Within BLYP, TaV5C4 in P4/m is found to have a DOS within ~0.2 eV of EF of 0.544 states/eV per atom.
intermetallic La2Pd2Au3 in C2/m (+0.75% biaxial strain in the (010) plane) was studied in DFT-r2SCAN, where its DOS within ~0.2 eV of EF equals 0.413 states/eV per atom, its energy relative to the unstrained structure equals 0.658 meV/atom and its direction-averaged in-plane stress σip (positive for tension) equals 0.659 GPa.